Calculated properties

At the r2SCAN+rVV10 level, orthorhombic Na$_{2}$PtO$_{2}$(001) with a face-centered cubic Au(111) overlayer shows a minimum distance across the interface d$_{min}$ of 2.86 Å and an interface dipole Δ of 2.48 eV. At the r2SCAN+rVV10 with HSE06 band edges level, the antifluorite Na$_{2}$O(110)/tetragonal CuGaS$_{2}$(101) interface, coincidence cell 2 shows a barrier height for holes going from Na$_{2}$O to CuGaS$_{2}$ of -0.0831 eV and a barrier height for electrons going from CuGaS$_{2}$ to Na$_{2}$O of 1.33 eV. At the r2SCAN+rVV10 with HSE06 band edges level, Cd(0001) on top of Li$_{2}$CO$_{3}$(001) shows an n-SBH of 3.56 eV. According to r2SCAN+rVV10, Pnma Ca2GeO4(010) on Fm-3m CaF2(110) has a work of interfacial separation of 1.10 J m⁻², a minimum distance across the interface d$_{min}$ of 2.21 Å and an interface dipole Δ of 0.605 eV.